Computed values

tetragonal AlLiSe4Zn2 in I-42m, no. 121 by r2SCAN+rVV10 -> magnetic moment 0.00 μB/atom
rhombohedral Na3O3SV in R3c, no. 161 by r2SCAN meta-GGA -> magnetic moment 0.00 μB/atom
cubic GdHg in Pm-3m, no. 221 by r2SCAN meta-GGA -> magnetic moment 3.90 μB/atom
hexagonal HfTe in P-6m2, no. 187 by r2SCAN meta-GGA -> magnetic moment 0.00 μB/atom
orthorhombic Te5Zr in Cmcm, no. 63 by r2SCAN+rVV10 -> magnetic moment 0.00 μB/atom
tetragonal FeIn31O32 in I4mm, no. 107 by r2SCAN meta-GGA (remark: the magnetic order is undecided) -> magnetic moment 0.08 μB/atom
cubic Be2CoIr in Fm-3m, no. 225 by r2SCAN meta-GGA -> magnetic moment 0.00 μB/atom
hexagonal N6Ta5 in P6_3/mcm, no. 193 by DFT (PBEsol) -> magnetic moment 0.00 μB/atom
tetragonal ordered Mg0.2Hg0.8Se in I-4m2, no. 119 by r2SCAN+rVV10 -> magnetic moment 0.00 μB/atom
tetragonal GeS2 in P4_2/nmc, no. 137 by HSE06+D3 -> magnetic moment 0.00 μB/atom
orthorhombic Ge4Ti3Zr2 in Pnma, no. 62 by r2SCAN meta-GGA -> magnetic moment 0.00 μB/atom
monoclinic Bi2O10SeTe2 in C2/c, no. 15 by r2SCAN meta-GGA -> magnetic moment 0.00 μB/atom
rhombohedral ILiMg2O6 in R3, no. 146 by r2SCAN meta-GGA -> magnetic moment 0.00 μB/atom
monoclinic AcSe3Sn in P2_1/c, no. 14 by r2SCAN+rVV10 -> magnetic moment 0.00 μB/atom
cubic InLi2Rh in F-43m, no. 216 by r2SCAN meta-GGA -> magnetic moment 0.00 μB/atom
triclinic Cs8Cu16MoSe32V7 in P1, no. 1 by r2SCAN+rVV10 (remark: the magnetic order is undecided) -> magnetic moment 0.02 μB/atom